r2SCAN meta-GGA gives Sb in Fm3̄m, no. 225 a density of states within about 0.2 eV of the Fermi level of 0.681 states/eV per atom and a mean Fermi velocity of 14.20 10⁵ m/s.
DFT-LDA gives ordered Zr₀.₅Ti₀.₅Ge in Pmma, no. 51 a density of states within about 0.2 eV of the Fermi level of 0.484 states/eV per atom.
r2SCAN meta-GGA predicts that Ba2 Bi1 Nb1 O6 in P4/mmm, no. 123 (fixed YBa₂NbO₆ cell) has a density of states within about 0.2 eV of the Fermi level of 0.127 states/eV per atom.
r2SCAN meta-GGA gives an ultrathin sheet of Ge1 In2 Te4 (ε_biax = -0.75% in plane) a density of states within about 0.2 eV of the Fermi level of 0.185 states/eV per atom, an energy relative to the unstrained cell of 0.987 meV/atom and a mean in-plane stress, positive in tension of -0.929 N/m.
rev-vdW-DF2 gives Mn5FeSn2 in Amm2 (+2.4% biaxial strain in the (010) plane) a density of states within about 0.2 eV of the Fermi level of 0.949 states/eV per atom, a spin polarisation near the Fermi level of 9.30 % and a largest spin moment on one atom of 1.841 μB.
GGA-PBEsol gives CaHfCd2Sn4 in P4/mmm (remark: doubtful) a density of states within about 0.2 eV of the Fermi level of 0.467 states/eV per atom.
GGA-PBE predicts that RhCo4Ni in Cm (+3% biaxial strain in the (001) plane, other dimensions held) has a density of states within about 0.2 eV of the Fermi level of 1.066 states/eV per atom, a spin polarisation near the Fermi level of -62.67 %, a largest spin moment on one atom of 1.796 μB and a mean in-plane stress, positive in tension of 12.03 GPa.
GGA-PBEsol gives Ag2 Co1 Cu1 in Ama2, no. 40 (+2% axial strain along [010] at fixed cross-section) a density of states within about 0.2 eV of the Fermi level of 0.757 states/eV per atom, a spin polarisation near the Fermi level of -56.99 %, a largest spin moment on one atom of 1.590 μB, an energy relative to the unstrained cell of 2.741 meV/atom and a uniaxial stress, positive in tension of 3.084 GPa.
r2SCAN meta-GGA gives As3 Bi1 Ni4 in Pmm2, no. 25 (uniaxial strain ∥ [100]: -1.5%) a density of states within about 0.2 eV of the Fermi level of 0.555 states/eV per atom.
GGA-PBE gives C11b Hf₂Cu a density of states within about 0.2 eV of the Fermi level of 0.509 states/eV per atom and a mean Fermi velocity of 3.914 10⁵ m/s.
GGA-PBE predicts that As3 Cu1 Mg4 in P6̄m2, no. 187 (under 4 GPa pressure) has a density of states within about 0.2 eV of the Fermi level of 0.247 states/eV per atom.
GGA-PBE gives Co1 Rh1 in P6̄m2, no. 187 (ε_biax = +1% in the (0001) plane) a density of states within about 0.2 eV of the Fermi level of 1.177 states/eV per atom, a mean Fermi velocity of 3.420 10⁵ m/s, a spin polarisation near the Fermi level of -7.03 % and a largest spin moment on one atom of 1.911 μB.